Simulation summary

Ca3AsBr3 (Pm-3m), hole carriers; HSE06 + spin-orbit coupling; Seebeck coefficient at 300 K and a carrier concentration of 1e+18 cm⁻³: 454 μV K⁻¹; Seebeck coefficient at 300 K and a carrier concentration of 1e+19 cm⁻³: 260 μV K⁻¹; Seebeck coefficient at 300 K and a carrier concentration of 1e+20 cm⁻³: 99 μV K⁻¹; Seebeck coefficient at 300 K and a carrier concentration of 1e+21 cm⁻³: 38 μV K⁻¹